Compound; Symmetry; Case; Functional; Remark; Formation energy [eV/atom]
Hf₂MoPb; P4/mmm; -; MACE-MPA-0 (machine-learned potential); -; -0.08
TiMo₂TaSi₄; Pmm2; -; PBEsol; -; -0.39
Rh2AgGe; Fm-3m; -; PBEsol+SOC; -; -0.17
Sr₃HgSb₂O₉; P3̄m1; -; HSE06; -; -1.91
Sn5C4Si3; P3m1; -; PET-OMat-S (machine-learned potential); -; 0.49
PbHg3STe3; Pmm2; -; WC; doubtful: it includes the strain energy of another functional's geometry; -0.15
Ba₄NiAu; C2/m; -; PBEsol; -; -0.21
BiAs₇Se₁₂; Pm; -; rVV10; -; -0.11
Au₂CdSnS₄; I4̄2m; -; LDA; -; -0.28
Co3Cu8; C2/m; -; PBEsol; -; 0.12
BaCa2Zn2CdSn; R3m; -; LDA; doubtful: it includes the strain energy of another functional's geometry; -0.34
Y₄SiO₈; C2/m; -; LDA; doubtful: it includes the strain energy of another functional's geometry; -3.68
W₂SnS₅Te; Cm; -; r2SCAN+rVV10; doubtful: it includes the strain energy of another functional's geometry; -0.50
Fe₈Si; I4/mmm; magnetic ordering: ferromagnetic; OFR2; doubtful: it includes the strain energy of another functional's geometry; 0.05
TiNbMo5; Fmm2; -; MACE-MPA-0 (machine-learned potential); -; -0.03
HfFeAl5; P4/mmm; -; rMS-RPBEl; -; -0.33